Relaxed structures from a DFT study of a Si dangling bond (backed by three Si) near the interface of HfSiO4 on Si(001)

They can include metastable forms and reference structures, such as a clean host or a free molecule. Learned potentials proposed many of the starting structures, and made any amorphous part.

A reaction's end (H4Hf19O88Si123), relaxed in r2SCAN:
234
Lattice="10.8885 0 0 0 10.8885 0 -1.2979 0.0441 32.6726" pbc="T T T"
O 9.239 1.445 0.135
O 1.197 3.954 0.064
O 3.581 6.826 0.054
Si 4.818 5.787 0.433
Si 0.242 5.24 0.456
Si 5.623 10.262 0.451
Si 8.096 2.515 0.625
Si 7.427 8.668 0.627
Si 10.345 0.362 0.679
Si 2.274 2.904 0.75
Si 2.547 7.938 0.724
Si 9.314 4.202 1.726
Si 6.471 1.261 1.764
Si 6.439 6.892 1.793
Si 3.836 4.172 1.906
Si 3.833 9.548 1.851
Si 9.184 9.59 1.882
Si 1.032 1.429 2.039
Si 1.094 6.747 2.059
Si 7.876 5.509 3.089
Si 2.456 0.016 3.23
Si 5.181 2.708 3.154
Si 10.55 8.194 3.225
Si 7.847 0.048 3.279
Si 10.568 2.865 3.284
Si 5.114 8.172 3.281
Si 2.495 5.451 3.387
Si 6.549 4.112 4.504
Si 3.793 1.408 4.578
Si 9.211 1.45 4.604
Si 9.177 6.841 4.567
Si 1.068 9.549 4.575
Si 6.488 9.557 4.621
Si 1.065 4.124 4.684
Si 3.808 6.854 4.7
Si 10.599 0.059 5.923
Si 5.202 5.458 5.948
Si 5.132 0.048 5.963
Si 2.428 2.735 5.985
Si 7.864 2.794 5.96
Si 10.56 5.512 5.962
Si 2.409 8.223 5.993
Si 7.849 8.194 5.968
Si 1.057 1.386 7.345
Si 6.499 1.42 7.307
Si 3.802 4.125 7.304
Si 9.222 4.142 7.342
Si 1.034 6.862 7.325
Si 3.773 9.588 7.35
Si 9.232 9.581 7.286
Si 6.513 6.83 7.355
Si 7.862 0.044 8.649
Si 2.42 5.493 8.649
Si 2.416 0.046 8.724
Si -0.304 2.769 8.696
Si 5.154 2.781 8.672
Si 7.873 5.487 8.728
Si -0.314 8.23 8.673
Si 5.135 8.209 8.703
Si 3.804 1.439 10.037
Si 9.19 1.401 10.035
Si 1.079 4.148 10.039
Si 3.75 6.842 10.05
Si 6.49 4.122 10.076
Si 9.23 6.883 10.057
Si 1.043 9.554 10.062
Si 6.519 9.585 10.051
Si -0.342 0.031 11.379
Si 5.164 0.09 11.397
Si 7.83 2.735 11.434
Si 2.474 2.815 11.395
Si -0.284 5.522 11.392
Si 5.116 5.497 11.417
Si 2.399 8.196 11.436
Si 7.859 8.216 11.436
Si 1.073 1.411 12.628
Si 9.207 4.157 12.693
Si 3.809 9.598 12.712
Si 3.808 4.15 12.847
Si 1.047 6.84 12.839
Si 6.463 6.857 12.781
Si 9.207 9.59 12.809
Si 6.465 1.408 12.877
Si -0.255 2.787 13.933
Si 2.408 0.07 13.996
Si 7.784 5.419 14.09
Si 5.137 8.284 14.136
Si 2.456 5.518 14.216
Si -0.354 8.204 14.18
Si 7.827 10.898 14.22
Si 5.14 2.809 14.295
Si 9.278 1.504 15.307
Si 1.046 4.057 15.422
Si 9.04 6.853 15.435
Si 1.111 9.617 15.412
Si 3.644 1.39 15.5
Si 3.879 6.891 15.547
Si 6.502 4.196 15.703
Si 6.516 9.499 15.678
Si -0.54 5.316 16.546
Si -0.166 0.251 16.626
Si 8.295 3.022 16.806
Si 2.715 8.541 16.779
Si 4.89 10.785 16.792
Si 2.011 2.457 16.889
Si 7.253 7.523 16.893
Si 5.478 5.941 16.977
O 9.337 4.233 17.263
O 0.871 1.315 17.432
O 3.851 9.629 17.53
O 0.296 6.211 17.628
H 9.94 10.383 17.634
O 5.363 0.807 18.089
O 8.195 2.067 18.108
O 2.067 8.233 18.274
O 2.426 2.949 18.381
O 7.663 7.568 18.506
H 4.74 7.087 18.784
Hf 0.582 7.141 19.262
O 3.163 0.534 19.601
Si 4.809 0.916 19.587
O 4.303 7.495 19.633
O -0.298 0.427 19.836
O 9.95 8.539 19.771
Hf 3.208 9.378 19.84
Hf 8.84 1.704 19.934
Hf 1.494 2.039 19.924
O 9.843 5.857 20.006
O -0.107 3.229 20.131
O 4.385 4.908 20.221
O 2.008 6.183 20.179
O 7.516 0.355 20.281
O 5.1 2.325 20.29
Hf 8.266 7.262 20.343
O 1.311 9.216 20.347
O 5.231 10.427 20.416
O 8.335 3.614 20.462
Si 3.573 6.254 20.541
Si -0.203 9.821 20.507
Si 9.73 4.359 20.718
Si 4.237 3.507 21.025
O 2.691 3.092 21.072
O 7.625 8.953 21.274
Si 6.65 10.325 21.423
O 7.059 6.192 21.643
O 1.396 0.906 21.862
O 3.717 6.824 22.009
O 3.215 9.741 22.008
O 9.349 1.627 22.091
O -0.61 9.867 22.066
O 9.983 4.702 22.294
O 9.309 7.33 22.349
O 4.874 3.853 22.512
O 6.922 0.542 22.631
O 5.763 9.228 22.602
Si 2.682 0.264 22.683
O 3.842 1.328 22.916
Si 8.034 1.634 23.102
Si 9.674 6.004 23.22
Hf 7.364 7.957 23.184
Hf -0.167 0.365 23.302
O 7.348 3.076 23.346
Hf 6.567 4.991 23.309
Hf 4.167 8.206 23.335
O 5.715 6.921 23.866
O 8.254 5.866 24.046
O 2.132 7.934 24.002
O 1.868 10.845 24.067
Hf 4.573 2.646 24.22
O 0.056 6.162 24.183
O 8.912 0.962 24.335
O 7.86 9.097 24.648
Si 1.368 6.784 24.872
O -0.22 9.996 24.947
O 5.679 1.258 25.017
O 5.632 4.35 25.154
O 2.457 5.614 25.183
O 3.987 9.238 25.169
O 3.008 3.068 25.344
Hf 1.764 9.414 25.717
Hf 8.873 10.293 25.786
Si 2.532 4.358 26.208
O 0.996 7.652 26.186
Si 5.924 1.073 26.583
Si 4.535 9.264 26.701
O 7.464 0.66 26.907
O -1.041 1.162 26.931
O 1.072 4.27 26.93
O 5.658 8.151 27.055
O 5.078 10.716 27.116
Hf 5.719 4.408 27.213
O 1.236 10.647 27.175
O 5.636 2.478 27.288
O 3.597 4.596 27.436
O 8.996 9.146 27.392
O 3.161 9.083 27.52
O 7.636 4.705 27.728
Si 0.228 0.771 27.799
O 1.14 2.011 28.393
O 5.195 6.134 28.636
Si 5.811 7.639 28.615
Hf 8.428 1.088 28.667
Hf 0.608 4.092 28.781
O 9.579 3.195 28.878
Si 8.489 8.876 28.896
Si 8.657 4.589 28.981
O 7.396 7.667 28.987
O 3.535 0.837 29.065
O -0.914 5.6 29.056
O -0.567 0.278 29.158
O 7.858 10.257 29.449
O 5.261 3.8 29.526
Si 2.312 1.693 29.584
O 1.63 5.716 29.633
O 4.92 8.559 29.58
Hf 3.687 5.041 29.702
Hf 3.363 9.772 29.676
O 7.181 2.064 29.763
O -1.073 8.499 29.814
O 2.416 3.307 29.89
O 1.627 8.781 29.929
O 7.731 4.539 30.321
Si 6.555 3.387 30.416
Hf 0.19 7.018 30.408
O 1.57 0.684 30.622
Hf 0.198 10.106 30.746
O 3.976 5.392 31.587
O 3.853 10.263 31.565
O -0.951 6.109 31.718
O 6.107 3.185 31.945
H 6.55 8.312 31.928
O -1.058 10.807 32.028
O 0.398 8.437 32.058
H 1.686 2.249 32.331

A reaction's end (H4Hf19O88Si123), relaxed in r2SCAN:
234
Lattice="10.8885 0 0 0 10.8885 0 -1.2979 0.0441 32.6726" pbc="T T T"
O 9.246 1.442 0.132
O 1.208 3.95 0.055
O 3.592 6.826 0.061
Si 4.826 5.784 0.435
Si 5.631 10.257 0.44
Si 0.252 5.234 0.452
Si 8.104 2.512 0.628
Si 7.436 8.662 0.617
Si 10.35 0.361 0.681
Si 2.282 2.897 0.741
Si 2.554 7.936 0.721
Si 9.328 4.194 1.726
Si 6.481 1.251 1.76
Si 6.453 6.886 1.788
Si 3.844 9.543 1.845
Si 3.845 4.162 1.899
Si 9.192 9.582 1.875
Si 1.043 1.425 2.036
Si 1.105 6.738 2.055
Si 5.193 2.698 3.147
Si 7.89 5.502 3.083
Si 2.468 0.01 3.223
Si 10.56 8.186 3.217
Si 7.858 0.038 3.273
Si 10.581 2.859 3.283
Si 5.126 8.165 3.274
Si 2.507 5.441 3.381
Si 6.565 4.1 4.493
Si 3.807 1.398 4.572
Si 9.226 1.438 4.596
Si 9.193 6.831 4.561
Si 1.083 9.539 4.564
Si 6.501 9.547 4.615
Si 1.08 4.114 4.68
Si 3.823 6.842 4.691
Si 10.615 0.047 5.912
Si 5.22 5.444 5.936
Si 5.147 0.038 5.956
Si 2.445 2.724 5.978
Si 7.879 2.782 5.95
Si 10.577 5.502 5.957
Si 2.425 8.211 5.983
Si 7.864 8.182 5.96
Si 1.075 1.371 7.334
Si 6.518 1.407 7.298
Si 3.824 4.111 7.292
Si 9.24 4.128 7.332
Si 1.054 6.85 7.318
Si 6.531 6.814 7.343
Si 3.79 9.573 7.34
Si 9.251 9.567 7.275
Si 7.883 0.029 8.637
Si 2.446 5.48 8.636
Si 2.433 0.031 8.714
Si -0.284 2.753 8.683
Si 5.172 2.766 8.662
Si 7.891 5.471 8.717
Si -0.295 8.217 8.662
Si 5.153 8.191 8.689
Si 3.825 1.419 10.025
Si 9.214 1.384 10.024
Si 1.108 4.128 10.017
Si 3.773 6.828 10.042
Si 9.253 6.864 10.044
Si 6.542 9.562 10.032
Si 6.509 4.107 10.065
Si 1.061 9.539 10.052
Si -0.319 0.016 11.373
Si 5.186 0.06 11.374
Si 7.851 2.717 11.417
Si 2.495 2.796 11.382
Si -0.249 5.503 11.366
Si 5.141 5.482 11.41
Si 2.417 8.181 11.424
Si 7.882 8.197 11.422
Si 1.101 1.393 12.624
Si 9.249 4.135 12.658
Si 3.828 9.581 12.699
Si 6.486 1.376 12.847
Si 3.828 4.132 12.832
Si 1.071 6.818 12.824
Si 6.492 6.841 12.774
Si 9.229 9.567 12.798
Si -0.234 2.767 13.921
Si 2.441 0.056 13.993
Si 7.841 5.399 14.055
Si 5.143 8.253 14.126
Si 2.476 5.497 14.208
Si -0.319 8.19 14.167
Si 7.851 10.88 14.203
Si 5.164 2.771 14.253
Si 9.311 1.468 15.296
Si 1.061 4.041 15.408
Si 9.103 6.817 15.432
Si 1.158 9.581 15.401
Si 3.671 1.388 15.5
Si 6.565 4.136 15.612
Si 3.902 6.853 15.556
Si 6.501 9.509 15.655
Si -0.126 0.214 16.602
Si -0.502 5.283 16.58
Si 7.216 7.478 16.72
Si 8.321 2.982 16.787
Si 2.748 8.506 16.793
Si 4.89 10.79 16.821
Si 2.02 2.452 16.88
Si 5.522 5.819 16.895
O 9.35 4.2 17.255
O 0.901 1.288 17.389
O 3.846 9.634 17.533
H 9.982 10.348 17.614
O 0.311 6.157 17.686
O 5.359 0.806 18.115
O 8.187 2.05 18.1
O 2.087 8.186 18.269
O 2.39 2.987 18.366
H 6.547 6.903 18.645
O 7.39 7.443 18.555
Hf 0.599 7.16 19.295
O 3.152 0.63 19.623
Si 4.786 0.986 19.609
O 9.882 8.552 19.741
O -0.327 0.447 19.817
Hf 3.187 9.398 19.842
Hf 8.828 1.716 19.938
Hf 1.521 2.093 19.954
O 9.816 5.88 20.039
O 4.168 7.729 20.091
O 5.099 2.429 20.242
O -0.112 3.255 20.156
O 7.521 0.36 20.303
O 4.355 5.037 20.256
O 1.956 6.241 20.308
O 1.253 9.205 20.304
O 8.322 3.631 20.46
Hf 8.299 7.271 20.494
Si -0.244 9.838 20.474
O 5.205 10.524 20.476
Si 9.716 4.369 20.739
Si 3.527 6.358 20.722
Si 4.247 3.607 21.004
O 2.706 3.156 21.083
O 7.601 8.979 21.314
Si 6.619 10.361 21.449
O 7.056 6.221 21.673
O 1.374 0.934 21.87
O 3.153 9.74 22.033
O -0.633 9.883 22.04
O 9.335 1.648 22.097
O 9.947 4.72 22.318
O 3.615 6.559 22.307
O 9.297 7.349 22.386
O 4.9 3.862 22.508
O 5.725 9.246 22.625
Si 2.651 0.275 22.693
O 6.905 0.582 22.651
O 3.82 1.331 22.916
Si 8.026 1.67 23.116
Hf 7.306 8.01 23.25
Hf -0.191 0.372 23.293
Si 9.649 6.009 23.261
Hf 4.096 8.189 23.309
O 7.365 3.121 23.369
Hf 6.533 5.013 23.366
O 5.71 6.958 23.911
O 2.057 7.978 24.013
O 8.229 5.896 24.078
O 1.838 10.879 24.084
Hf 4.532 2.663 24.198
O 0.026 6.163 24.223
O 8.906 0.989 24.344
O 7.806 9.153 24.697
Si 1.337 6.808 24.895
O -0.246 10.003 24.941
O 5.672 1.316 25.012
O 5.608 4.367 25.17
O 2.44 5.656 25.214
O 3.956 9.198 25.157
O 2.981 3.1 25.337
Hf 1.738 9.429 25.721
Hf 8.868 10.334 25.806
Si 2.514 4.383 26.215
O 0.968 7.674 26.212
Si 5.906 1.096 26.575
Si 4.521 9.26 26.682
O 7.444 0.691 26.919
O -1.058 1.183 26.947
O 1.054 4.284 26.938
O 5.644 8.154 27.054
O 5.062 10.721 27.064
Hf 5.7 4.413 27.228
O 1.2 10.642 27.197
O 5.607 2.486 27.307
O 3.579 4.604 27.448
O 8.987 9.178 27.407
O 3.153 9.104 27.517
O 7.621 4.709 27.735
Si 0.209 0.784 27.815
O 1.133 2.021 28.393
O 5.183 6.143 28.643
Si 5.798 7.65 28.615
Hf 8.406 1.102 28.682
Hf 0.596 4.099 28.788
O 9.566 3.207 28.89
Si 8.473 8.893 28.905
Si 8.644 4.6 28.986
O 7.383 7.68 28.987
O 3.539 0.848 29.05
O -0.926 5.612 29.056
O -0.587 0.303 29.178
O 5.251 3.812 29.537
O 7.838 10.269 29.464
Si 2.314 1.699 29.574
O 1.619 5.72 29.641
O 4.907 8.571 29.578
Hf 3.675 5.05 29.706
Hf 3.35 9.783 29.666
O 7.169 2.079 29.782
O -1.088 8.512 29.822
O 2.41 3.311 29.893
O 1.617 8.78 29.922
O 7.72 4.557 30.328
Si 6.545 3.405 30.429
Hf 0.178 7.024 30.402
O 1.581 0.673 30.603
Hf 0.196 10.107 30.741
O 3.979 5.392 31.589
O 3.854 10.269 31.558
O -0.952 6.108 31.718
H 6.562 8.301 31.92
O 6.106 3.198 31.96
O -1.046 10.806 32.035
O 0.402 8.434 32.057
H 1.69 2.238 32.323

A reaction's end (H4Hf19O88Si123), relaxed in HSE06:
234
Lattice="10.8885 0 0 0 10.8885 0 -1.2979 0.0441 32.6726" pbc="T T T"
O 1.188 3.951 0.104
O 3.585 6.824 0.087
O 9.245 1.437 0.162
Si 0.238 5.238 0.481
Si 4.817 5.782 0.45
Si 5.619 10.258 0.474
Si 8.102 2.508 0.638
Si 10.346 0.354 0.706
Si 2.546 7.933 0.739
Si 7.421 8.669 0.659
Si 2.268 2.902 0.776
Si 9.313 4.196 1.745
Si 6.474 1.257 1.779
Si 6.437 6.886 1.812
Si 3.835 4.169 1.924
Si 3.832 9.541 1.871
Si 9.18 9.59 1.909
Si 1.031 1.424 2.064
Si 1.092 6.746 2.077
Si 7.876 5.505 3.104
Si 2.457 0.011 3.248
Si 5.183 2.704 3.166
Si 10.548 8.192 3.243
Si 7.845 0.048 3.297
Si 10.565 2.862 3.301
Si 5.112 8.166 3.296
Si 2.495 5.449 3.402
Si 6.55 4.107 4.515
Si 3.795 1.404 4.589
Si 9.21 1.448 4.618
Si 9.177 6.836 4.579
Si 1.068 9.545 4.588
Si 6.486 9.553 4.632
Si 1.066 4.121 4.695
Si 3.807 6.85 4.714
Si 10.6 0.057 5.931
Si 5.132 0.044 5.971
Si 2.43 2.731 5.991
Si 7.864 2.792 5.97
Si 5.204 5.453 5.955
Si 10.562 5.509 5.971
Si 2.409 8.219 6.003
Si 7.849 8.19 5.975
Si 1.059 1.382 7.349
Si 6.501 1.416 7.312
Si 3.805 4.12 7.307
Si 9.224 4.139 7.348
Si 1.035 6.859 7.331
Si 9.234 9.577 7.289
Si 6.515 6.826 7.36
Si 3.774 9.585 7.356
Si 7.865 0.04 8.648
Si 2.423 5.49 8.648
Si 2.417 0.043 8.726
Si -0.301 2.766 8.696
Si 5.156 2.777 8.673
Si 7.875 5.484 8.73
Si -0.311 8.228 8.673
Si 5.137 8.205 8.703
Si 3.806 1.435 10.035
Si 9.194 1.397 10.031
Si 1.083 4.143 10.034
Si 3.752 6.839 10.047
Si 6.523 9.581 10.046
Si 6.493 4.118 10.073
Si 9.234 6.88 10.054
Si 1.046 9.55 10.06
Si -0.34 0.028 11.373
Si 5.169 0.086 11.387
Si 7.833 2.73 11.427
Si 2.478 2.813 11.39
Si -0.278 5.518 11.382
Si 5.12 5.494 11.41
Si 2.404 8.193 11.43
Si 7.863 8.213 11.429
Si 1.077 1.408 12.619
Si 9.212 4.154 12.678
Si 3.816 9.595 12.7
Si 3.814 4.148 12.838
Si 1.052 6.834 12.828
Si 6.467 6.854 12.77
Si 9.21 9.586 12.799
Si 6.468 1.403 12.866
Si -0.253 2.785 13.918
Si 2.418 0.068 13.98
Si 7.791 5.416 14.071
Si 5.144 8.28 14.121
Si 2.464 5.517 14.204
Si -0.348 8.199 14.161
Si 7.826 10.891 14.207
Si 5.148 2.807 14.28
Si 9.277 1.499 15.286
Si 1.051 4.055 15.402
Si 9.044 6.851 15.414
Si 1.121 9.608 15.386
Si 3.651 1.39 15.485
Si 3.895 6.887 15.533
Si 6.514 4.195 15.678
Si 6.518 9.489 15.666
Si -0.535 5.315 16.522
Si -0.16 0.242 16.588
Si 8.301 3.019 16.786
Si 2.726 8.54 16.763
Si 4.892 10.783 16.78
Si 2.007 2.45 16.865
Si 7.259 7.513 16.876
Si 5.491 5.925 16.959
O 9.344 4.229 17.227
O 0.877 1.302 17.384
O 3.849 9.634 17.517
O 0.29 6.206 17.614
H 9.957 10.377 17.606
O 5.364 0.8 18.079
O 8.205 2.08 18.098
O 2.078 8.231 18.256
O 2.403 2.94 18.361
O 7.675 7.562 18.487
H 4.736 7.111 18.799
Hf 0.589 7.144 19.238
O 3.172 0.545 19.593
Si 4.817 0.922 19.578
O 4.3 7.502 19.631
O -0.306 0.434 19.821
O 9.962 8.54 19.759
Hf 3.211 9.393 19.827
Hf 8.835 1.714 19.926
Hf 1.501 2.051 19.923
O 9.851 5.863 19.999
O -0.104 3.233 20.131
O 4.385 4.92 20.227
O 2.012 6.2 20.171
O 7.504 0.373 20.279
O 5.1 2.335 20.274
Hf 8.273 7.269 20.328
O 1.317 9.236 20.316
O 5.23 10.435 20.412
O 8.346 3.625 20.456
Si 3.571 6.263 20.542
Si -0.198 9.829 20.489
Si 9.739 4.368 20.712
Si 4.245 3.513 21.019
O 2.701 3.102 21.063
O 7.623 8.959 21.258
Si 6.651 10.331 21.417
O 7.074 6.204 21.641
O 1.397 0.914 21.854
O 3.714 6.846 22.001
O 3.215 9.752 22.001
O -0.596 9.872 22.045
O 9.345 1.625 22.086
O 9.991 4.713 22.284
O 9.31 7.336 22.338
O 4.883 3.851 22.506
O 6.929 0.539 22.63
O 5.768 9.232 22.594
Si 2.678 0.271 22.676
O 3.828 1.337 22.924
Si 8.036 1.634 23.099
Si 9.679 6.014 23.208
Hf 7.369 7.962 23.17
Hf -0.17 0.365 23.291
O 7.353 3.075 23.34
Hf 6.579 4.994 23.303
Hf 4.172 8.216 23.335
O 5.722 6.926 23.848
O 8.263 5.871 24.034
O 2.143 7.932 24.009
O 1.858 10.845 24.052
Hf 4.567 2.656 24.219
O 0.062 6.17 24.165
O 8.916 0.962 24.329
O 7.875 9.087 24.644
Si 1.365 6.789 24.871
O -0.225 10.007 24.938
O 5.67 1.274 25.021
O 5.638 4.354 25.148
O 2.444 5.62 25.2
O 3.977 9.239 25.176
O 3.009 3.084 25.345
Hf 1.753 9.422 25.711
Hf 8.868 10.291 25.784
Si 2.531 4.363 26.218
O 0.98 7.663 26.172
Si 5.92 1.079 26.582
Si 4.517 9.277 26.71
O 7.454 0.651 26.906
O -1.056 1.159 26.947
O 1.079 4.262 26.944
O 5.634 8.162 27.067
O 5.063 10.73 27.111
Hf 5.719 4.413 27.213
O 1.219 10.659 27.161
O 5.649 2.486 27.288
O 3.601 4.597 27.44
O 8.991 9.154 27.4
O 3.145 9.104 27.525
O 7.633 4.71 27.735
Si 0.217 0.768 27.807
O 1.126 2.005 28.408
O 5.186 6.136 28.641
Si 5.794 7.644 28.621
Hf 8.42 1.084 28.668
Hf 0.6 4.088 28.789
O 9.571 3.195 28.877
Si 8.482 8.879 28.899
Si 8.65 4.583 28.985
O 7.378 7.681 28.985
O 3.518 0.833 29.089
O -0.919 5.59 29.071
O -0.574 0.275 29.165
O 5.262 3.806 29.541
O 7.859 10.257 29.457
Si 2.294 1.687 29.598
O 1.619 5.707 29.649
O 4.901 8.555 29.587
Hf 3.683 5.033 29.717
Hf 3.353 9.774 29.703
O 7.18 2.065 29.765
O -1.085 8.491 29.823
O 2.404 3.302 29.893
O 1.614 8.79 29.942
O 7.73 4.533 30.324
Si 6.557 3.382 30.424
Hf 0.175 7.009 30.423
O 1.555 0.68 30.635
Hf 0.182 10.1 30.758
O 3.961 5.386 31.602
O 3.849 10.259 31.59
O -0.949 6.1 31.741
O 6.122 3.175 31.954
H 6.547 8.316 31.962
O 0.404 8.425 32.066
O -1.055 10.79 32.062
H 1.667 2.251 32.348
